Within r2SCAN, Zr4GaSnN2 in P-6m2 is found to have a lattice constant a of 3.281 Å and a lattice constant c of 14.32 Å.

Within HSE06, Ni7Cu3 in C2/m (remark: doubtful: it includes the strain energy of another functional's geometry) is found to have a formation energy of 0.01 eV/atom.

Within HSE06, Sb_Si (site 2 of 4) in Sn2Si2Ge3 in Cm, monoclinic (1 out of 12) is found to have a theoretical gap between filled and empty levels of 0.000 eV.

SnNi6TeSe in I4mm, tetragonal was studied in MACE-MPA-0 (machine-learned potential), where its lowest optical phonon at the zone centre (negative if imaginary) equals 65.01 cm⁻¹.

Within r2SCAN, Ru_In in CuAu-type InCuS2 (1 out of 8) is found to have a lattice constant a of 3.889 Å, a lattice constant c of 5.492 Å, a mean distance from the doped site to its 4 nearest neighbours of 2.298 Å and a change in volume per atom of -2.142 %.

P substituting for O in Li2O in Pnma (1 in 16) was studied in vdW-DF-cx, where its net spin moment of the cell equals 1 μB and its largest spin moment on one atom equals 0.516 μB.

Sr6Rh2Ag in P-31m was studied in HSE06 (remark: doubtful: it includes the strain energy of another functional's geometry), where its formation energy equals -0.21 eV/atom.

Tb2O3(0001) surface in P-3m1, trigonal (t_film = 11.5 Å) was studied in r2SCAN, where its net magnetic moment equals 2.40 μB/atom.

AuNiY(001) surface in P21/c, monoclinic (t_film = 10.3 Å) was studied in PBEsol, where its work function equals 3.94 eV.

Au_Zn in Zn2WTi3 in P4/mmm, tetragonal (1 out of 8) was studied in r2SCAN, where its lattice constant a equals 3.190 Å, its lattice constant c equals 9.284 Å, its mean distance from the doped site to its 14 nearest neighbours equals 2.954 Å and its change in volume per atom equals 0.752 %.

BiSn5Mg6(001) surface in Immm, orthorhombic (t_film = 14.5 Å) was studied in LDA (remark: doubtful: it includes the strain energy of another functional's geometry), where its surface energy equals 0.58 J/m2.

Hf_Zn^{0} in Zn2Pt9Hf in P4/mmm, tetragonal (simulation box of 24 atoms) was studied in HSE06, where its density of states within about 0.4 eV of the Fermi level equals 0.479 states/eV per atom.